## Mn$_{2}$FeCo$_{3}$P$_{3}$ in Amm2, no. 38
DFT-PBE results
net moment: 0.89 μB per atom

## MnHgSeTe in P3m1, (11-20) surface, 6.6 Å film
DFT-PBEsol results
remark: not the ground state
net moment: 1.25 μB per atom

## CdCl2-type NiCl$_{2}$ in R-3m, no. 166, two-dimensional structure, 3 ML
rev-vdW-DF2 results
net moment: 0.67 μB per atom

## CrZrN2 in P4/mmm
PW91 results
net moment: 0.70 μB per atom

## FeB-type MnB in Pnma, no. 62, (001) surface, thickness t = 8.1 Å
DFT (LDA) results
net moment: 0.69 μB per atom

## TiTaO$_{4}$ in Cmmm, no. 65, (010) surface, thickness t = 10.1 Å
DFT-PBEsol results
net moment: 0.12 μB per atom

## CrS$_{2}$ in I-42d, no. 122
DFT (LDA) results
net moment: 0.67 μB per atom

## Be$_{2}$B, (111)-cut slab, thickness of about 11 Å, with substitution of the outermost Be by Mn
DFT-r2SCAN results
net moment: 0.55 μB per atom

## Ni$_{2}$MnGa, (100)-cut slab, t$_{film}$ ≈ 8 Å, surface ∥ parent {110}_tet, Sc replacing the outermost Mn
DFT-r2SCAN results
net moment: 0.57 μB per atom

## bcc Fe
DFT-PBE results
net moment: 2.20 μB per atom
measured: saturation moment per atom 2.2 μB (bulk)

## CoFe in R-3m, no. 166, (11-20) surface, thickness t = 8.9 Å
DFT-r2SCAN results
net moment: 2.37 μB per atom

## CoPtCu$_{5}$ in Cm, no. 8
DFT-PBEsol results
net moment: 0.24 μB per atom